{"compound": "CoHfInRh", "space_group": "F-43m", "method": "r²SCAN", "ε1 at 633 nm": 8.0, "imaginary part of the dielectric function at 633 nm": 16}
{"compound": "HfOZr", "space_group": "P2₁/c", "method": "r²SCAN", "ε1 at 633 nm": 4.3, "imaginary part of the dielectric function at 633 nm": 16}
{"compound": "Ge₄Pd₄Sr₃", "space_group": "Immm", "method": "r²SCAN", "ε1 at 633 nm": -6.8, "imaginary part of the dielectric function at 633 nm": 8.6}
{"compound": "Rh₆WZn₅", "space_group": "Cmmm", "method": "r²SCAN", "ε1 at 633 nm": 8.5, "imaginary part of the dielectric function at 633 nm": 26}
{"compound": "HfCo7", "space_group": "P4/mmm", "method": "r²SCAN", "ε1 at 633 nm": -4.1, "imaginary part of the dielectric function at 633 nm": 30}
{"compound": "Sr2AgSn", "space_group": "P4/mmm", "method": "r²SCAN", "ε1 at 633 nm": -4.6, "imaginary part of the dielectric function at 633 nm": 10}
{"compound": "Ga₄Mg₃Zn₄", "space_group": "Immm", "method": "r²SCAN", "ε1 at 633 nm": 5.7, "imaginary part of the dielectric function at 633 nm": 54}
{"compound": "Sc6Ru5In", "space_group": "Immm", "method": "r²SCAN", "ε1 at 633 nm": -1.0, "imaginary part of the dielectric function at 633 nm": 15}
{"compound": "AlNi₃Y₄", "space_group": "Pmm2", "method": "r²SCAN", "ε1 at 633 nm": -6.1, "imaginary part of the dielectric function at 633 nm": 17}
{"compound": "P₂Pd₂Y", "space_group": "I4/mmm", "method": "r²SCAN", "ε1 at 633 nm": 1.4, "imaginary part of the dielectric function at 633 nm": 12}
{"compound": "Ni₄P₄Ti₃", "space_group": "Pm", "method": "r²SCAN", "ε1 at 633 nm": 5.3, "imaginary part of the dielectric function at 633 nm": 22}
{"compound": "AlNbZr₂", "space_group": "Cmcm", "method": "r²SCAN", "ε1 at 633 nm": 2.7, "imaginary part of the dielectric function at 633 nm": 23}
{"compound": "Ti3S4", "space_group": "P63/m", "method": "r²SCAN", "ε1 at 633 nm": 1.1, "imaginary part of the dielectric function at 633 nm": 9.3}
{"compound": "Zr2Cu2Sn", "space_group": "Cmmm", "method": "r²SCAN", "ε1 at 633 nm": 1.2, "imaginary part of the dielectric function at 633 nm": 22}
{"compound": "Sr2Pd3Ga2", "space_group": "C2/m", "method": "r²SCAN", "ε1 at 633 nm": -4.6, "imaginary part of the dielectric function at 633 nm": 9.6}
{"compound": "MgTa4Pt5", "space_group": "P4/mmm", "method": "r²SCAN", "ε1 at 633 nm": -6.7, "imaginary part of the dielectric function at 633 nm": 26}
{"compound": "AgAlZr₆", "space_group": "I4/mmm", "method": "r²SCAN", "ε1 at 633 nm": -6.0, "imaginary part of the dielectric function at 633 nm": 21}
{"compound": "CuGaLa₂", "space_group": "P4/mmm", "method": "r²SCAN", "ε1 at 633 nm": -4.0, "imaginary part of the dielectric function at 633 nm": 22}
{"compound": "Ga₃InLa₂", "space_group": "Fmmm", "method": "r²SCAN", "ε1 at 633 nm": 3.5, "imaginary part of the dielectric function at 633 nm": 14}
{"compound": "AgInYZn", "space_group": "F-43m", "method": "r²SCAN", "ε1 at 633 nm": -11, "imaginary part of the dielectric function at 633 nm": 30}
{"compound": "ThCu2Si2", "space_group": "I4/mmm", "method": "r²SCAN", "ε1 at 633 nm": 6.8, "imaginary part of the dielectric function at 633 nm": 20}
{"compound": "CuGa₄PtSc₂", "space_group": "Amm2", "method": "r²SCAN", "ε1 at 633 nm": 3.4, "imaginary part of the dielectric function at 633 nm": 24}
{"compound": "Sn₃Sr₂Zn₆", "space_group": "P-62m", "method": "r²SCAN", "ε1 at 633 nm": 14, "imaginary part of the dielectric function at 633 nm": 22}
{"compound": "Rh3Zn5", "space_group": "I4/mmm", "method": "r²SCAN", "ε1 at 633 nm": -6.0, "imaginary part of the dielectric function at 633 nm": 18}
{"compound": "Mg₂Sn₅", "space_group": "Pmmn", "method": "r²SCAN", "ε1 at 633 nm": -30, "imaginary part of the dielectric function at 633 nm": 28}
{"compound": "Ge₆La₁₁Ni₄", "space_group": "C2/m", "method": "r²SCAN", "ε1 at 633 nm": 2.7, "imaginary part of the dielectric function at 633 nm": 18}
{"compound": "Hf₂PdZn₃", "space_group": "P6/mmm", "method": "r²SCAN", "ε1 at 633 nm": -1.7, "imaginary part of the dielectric function at 633 nm": 17}
{"compound": "Ni5In3Sn2", "space_group": "Cmcm", "method": "r²SCAN", "ε1 at 633 nm": 1.6, "imaginary part of the dielectric function at 633 nm": 15}
{"compound": "Ag₂CaIn₅", "space_group": "Immm", "method": "r²SCAN", "ε1 at 633 nm": -23, "imaginary part of the dielectric function at 633 nm": 24}
{"compound": "AgCu₂Zn₂", "space_group": "P4/mbm", "method": "r²SCAN", "ε1 at 633 nm": -12, "imaginary part of the dielectric function at 633 nm": 17}
{"compound": "GaNiPd₂", "space_group": "Fm-3m", "method": "r²SCAN", "ε1 at 633 nm": 1.4, "imaginary part of the dielectric function at 633 nm": 12}
{"compound": "Ag₄CaIn₂Zn", "space_group": "R-3m", "method": "r²SCAN", "ε1 at 633 nm": -13, "imaginary part of the dielectric function at 633 nm": 17}